At the HISS level, a germanium vacancy close to the interface between SiO₂ and Si₀.₅Ge₀.₅(001) strained to the Si lattice constant (6.4 Å into the Si0.5Ge0.5 from interface 1, at a site bonded to 2 Ge + 2 Si) (remark: one site in one model; one charge is only metastable; a nearby site is lower; a lower state of another sort isn't counted; the same calculation in HSE06 missed its lab check) shows a (+1/0) charge transition level above the VBM of Si₀.₅Ge₀.₅ of -0.14 eV and a (-2/-3) charge transition level above the VBM of Si₀.₅Ge₀.₅ of 1.23 eV.